Calculated properties

According to r²SCAN+rVV10, monoclinic ordered Cs₂GeBr₀.₅Cl₃.₅ (space group Cm) has a pressure coefficient of the mean refractive index of 111.12 10⁻³ per GPa, a stress-optical constant C_max of 140.81 per TPa, a maximum M2 (longitudinal acoustic mode) of 1074.1 10⁻¹⁵ s³/kg and a Brillouin figure (n⁷p²/ρv)_max of 8398.7 10⁻⁹ m² s/kg.
According to r²SCAN+rVV10, monoclinic RbGeI₃ (space group Cc) has a pressure coefficient of the mean refractive index of 196.38 10⁻³ per GPa, a stress-optical constant C_max of 247.54 per TPa, a maximum M2 (longitudinal acoustic mode) of 2042.52 10⁻¹⁵ s³/kg and a Brillouin figure (n⁷p²/ρv)_max of 12757 10⁻⁹ m² s/kg.
At the r²SCAN+rVV10 level, rock-salt CsH shows a pressure coefficient of the mean refractive index of 45.99 10⁻³ per GPa, a stress-optical constant C_max of 22.7 per TPa, a maximum M2 (longitudinal acoustic mode) of 36.7 10⁻¹⁵ s³/kg and a Brillouin figure (n⁷p²/ρv)_max of 310.3 10⁻⁹ m² s/kg.
At the r²SCAN+rVV10 level, rhombohedral Sr₂NI (space group R3̄m) shows a pressure coefficient of the mean refractive index of 9.12 10⁻³ per GPa, a stress-optical constant C_max of 8.4 per TPa, a maximum M2 (longitudinal acoustic mode) of 3.66 10⁻¹⁵ s³/kg and a Brillouin figure (n⁷p²/ρv)_max of 171.7 10⁻⁹ m² s/kg.
At the r²SCAN+rVV10 level, monoclinic Cs₂ZnSiTe₄ (space group C2) shows a pressure coefficient of the mean refractive index of 110.38 10⁻³ per GPa, a stress-optical constant C_max of 86.72 per TPa, a maximum M2 (longitudinal acoustic mode) of 502.96 10⁻¹⁵ s³/kg and a Brillouin figure (n⁷p²/ρv)_max of 2685 10⁻⁹ m² s/kg.
According to r²SCAN+rVV10, TiWO2(PO4)2 (space group P1) has a pressure coefficient of the mean refractive index of 12.70 10⁻³ per GPa, a stress-optical constant C_max of 16.74 per TPa, a maximum M2 (longitudinal acoustic mode) of 49.4 10⁻¹⁵ s³/kg and a Brillouin figure (n⁷p²/ρv)_max of 1046.6 10⁻⁹ m² s/kg.
According to r²SCAN+rVV10, monoclinic SrGeSe₂ (space group Cc) has a pressure coefficient of the mean refractive index of 97.04 10⁻³ per GPa, a maximum M2 (longitudinal acoustic mode) of 329.33 10⁻¹⁵ s³/kg and a Brillouin figure (n⁷p²/ρv)_max of 6194 10⁻⁹ m² s/kg.
At the r²SCAN+rVV10 level, orthorhombic BiMgO(BO₃) (space group Pnma) shows a pressure coefficient of the mean refractive index of 1.82 10⁻³ per GPa, a stress-optical constant C_max of 5.5 per TPa, a maximum M2 (longitudinal acoustic mode) of 2.00 10⁻¹⁵ s³/kg and a Brillouin figure (n⁷p²/ρv)_max of 68.8 10⁻⁹ m² s/kg.
According to DFT-r2SCAN, CsAlSe2 (space group C2/c) has a pressure coefficient of the mean refractive index of 54.97 10⁻³ per GPa, a stress-optical constant C_max of 35.09 per TPa and a maximum M2 (longitudinal acoustic mode) of 82.2 10⁻¹⁵ s³/kg.
At the r²SCAN+rVV10 level, Hg3OI (space group P-1) shows a pressure coefficient of the mean refractive index of 108.83 10⁻³ per GPa, a maximum M2 (longitudinal acoustic mode) of 793.15 10⁻¹⁵ s³/kg and a Brillouin figure (n⁷p²/ρv)_max of 4653 10⁻⁹ m² s/kg.
According to r²SCAN+rVV10, hexagonal MoO₃ (space group P6₃/m) has a pressure coefficient of the mean refractive index of 21.01 10⁻³ per GPa, a stress-optical constant C_max of 6.91 per TPa, a maximum M2 (longitudinal acoustic mode) of 16.2 10⁻¹⁵ s³/kg and a Brillouin figure (n⁷p²/ρv)_max of 262 10⁻⁹ m² s/kg.
According to r²SCAN+rVV10, cubic Na₃AuO (space group Pm3̄m) has a pressure coefficient of the mean refractive index of 12.98 10⁻³ per GPa, a stress-optical constant C_max of 22.1 per TPa, a maximum M2 (longitudinal acoustic mode) of 19.72 10⁻¹⁵ s³/kg and a Brillouin figure (n⁷p²/ρv)_max of 150.6 10⁻⁹ m² s/kg.
According to DFT-r2SCAN, orthorhombic SrZnSnSe₄ (space group I222) has a pressure coefficient of the mean refractive index of 39.66 10⁻³ per GPa, a stress-optical constant C_max of 25.23 per TPa, a maximum M2 (longitudinal acoustic mode) of 69.86 10⁻¹⁵ s³/kg and a Brillouin figure (n⁷p²/ρv)_max of 1700.4 10⁻⁹ m² s/kg.
At the r²SCAN+rVV10 level, rhombohedral Mg₂P₂Se₆ (space group R3̄) shows a pressure coefficient of the mean refractive index of 70.81 10⁻³ per GPa, a stress-optical constant C_max of 65.87 per TPa, a maximum M2 (longitudinal acoustic mode) of 502.1 10⁻¹⁵ s³/kg and a Brillouin figure (n⁷p²/ρv)_max of 2575.6 10⁻⁹ m² s/kg.
At the r²SCAN+rVV10 level, monoclinic Ba₂P₂Se₆ (space group P2₁/c) shows a pressure coefficient of the mean refractive index of 56.84 10⁻³ per GPa, a stress-optical constant C_max of 39.63 per TPa, a maximum M2 (longitudinal acoustic mode) of 152.6 10⁻¹⁵ s³/kg and a Brillouin figure (n⁷p²/ρv)_max of 2418.5 10⁻⁹ m² s/kg.
According to r²SCAN+rVV10, rhombohedral Hg₃O₂(NO₃)₂ (space group R3̄m) has a pressure coefficient of the mean refractive index of 14.96 10⁻³ per GPa, a stress-optical constant C_max of 23.3 per TPa, a maximum M2 (longitudinal acoustic mode) of 21.62 10⁻¹⁵ s³/kg and a Brillouin figure (n⁷p²/ρv)_max of 433.4 10⁻⁹ m² s/kg.
At the r²SCAN+rVV10 level, rhombohedral InAsF₆ (space group R3̄) shows a pressure coefficient of the mean refractive index of 27.31 10⁻³ per GPa, a stress-optical constant C_max of 16.1 per TPa, a maximum M2 (longitudinal acoustic mode) of 31.62 10⁻¹⁵ s³/kg and a Brillouin figure (n⁷p²/ρv)_max of 321 10⁻⁹ m² s/kg.
According to r²SCAN+rVV10, orthorhombic CaHSeI (space group Ima2) has a pressure coefficient of the mean refractive index of 50.75 10⁻³ per GPa, a stress-optical constant C_max of 10.15 per TPa, a maximum M2 (longitudinal acoustic mode) of 75.5 10⁻¹⁵ s³/kg and a Brillouin figure (n⁷p²/ρv)_max of 590.8 10⁻⁹ m² s/kg.
According to r²SCAN+rVV10, rhombohedral PbPdF₆ (space group R3̄) has a pressure coefficient of the mean refractive index of 10.37 10⁻³ per GPa, a maximum M2 (longitudinal acoustic mode) of 30 10⁻¹⁵ s³/kg and a Brillouin figure (n⁷p²/ρv)_max of 283 10⁻⁹ m² s/kg.
At the r²SCAN+rVV10 level, Li2TiCl6 (space group P-31m) shows a pressure coefficient of the mean refractive index of 25.50 10⁻³ per GPa, a stress-optical constant C_max of 11.25 per TPa, a maximum M2 (longitudinal acoustic mode) of 17.93 10⁻¹⁵ s³/kg and a Brillouin figure (n⁷p²/ρv)_max of 951 10⁻⁹ m² s/kg.
At the DFT-r2SCAN level, cubic Zn₄TeI₆ (space group F4̄3m) shows a pressure coefficient of the mean refractive index of 33.57 10⁻³ per GPa, a stress-optical constant C_max of 32.87 per TPa, a maximum M2 (longitudinal acoustic mode) of 34.23 10⁻¹⁵ s³/kg and a Brillouin figure (n⁷p²/ρv)_max of 433.9 10⁻⁹ m² s/kg.
According to r²SCAN+rVV10, trigonal RbAg₃S₂ (space group P3̄m1) has a pressure coefficient of the mean refractive index of 106.85 10⁻³ per GPa, a stress-optical constant C_max of 171.5 per TPa, a maximum M2 (longitudinal acoustic mode) of 810.02 10⁻¹⁵ s³/kg and a Brillouin figure (n⁷p²/ρv)_max of 1407.1 10⁻⁹ m² s/kg.
At the r²SCAN+rVV10 level, monoclinic NaBiO₂ (space group C2/c) shows a pressure coefficient of the mean refractive index of 27.45 10⁻³ per GPa, a stress-optical constant C_max of 30.1 per TPa, a maximum M2 (longitudinal acoustic mode) of 64.27 10⁻¹⁵ s³/kg and a Brillouin figure (n⁷p²/ρv)_max of 1522.2 10⁻⁹ m² s/kg.
According to DFT-r2SCAN, cubic Y₂HgS₄ (space group Fd3̄m) has a pressure coefficient of the mean refractive index of 2.14 10⁻³ per GPa, a stress-optical constant C_max of 19.94 per TPa, a maximum M2 (longitudinal acoustic mode) of 1.27 10⁻¹⁵ s³/kg and a Brillouin figure (n⁷p²/ρv)_max of 60.6 10⁻⁹ m² s/kg.
According to r²SCAN+rVV10, triclinic Ba₅CaC₁₂O₁₂N₁₂ (space group P1̄) has a pressure coefficient of the mean refractive index of 13.10 10⁻³ per GPa, a stress-optical constant C_max of 20.8 per TPa, a maximum M2 (longitudinal acoustic mode) of 9.21 10⁻¹⁵ s³/kg and a Brillouin figure (n⁷p²/ρv)_max of 287 10⁻⁹ m² s/kg.
At the r²SCAN+rVV10 level, rhombohedral RbBiS₂ (space group R3̄m) shows a pressure coefficient of the mean refractive index of 6.72 10⁻³ per GPa, a stress-optical constant C_max of 46.3 per TPa, a maximum M2 (longitudinal acoustic mode) of 14.63 10⁻¹⁵ s³/kg and a Brillouin figure (n⁷p²/ρv)_max of 468.8 10⁻⁹ m² s/kg.